Calculated properties

compound & symmetry & case & functional & perpendicular relaxation of the outermost sulfur atoms away from the slab's central plane [angstrom] \\
\hline
AgBiP$_2$S$_6$ & P-1 & (10-1) slab, terminated by S over S, S, S and AgBi & r²SCAN+rVV10 & -0.06 \\